First-principles data

crystal, symmetry, method, bulk modulus B [GPa]
Cu9 Mg2 Pr1, P63/mmc, DFT-r2SCAN, 108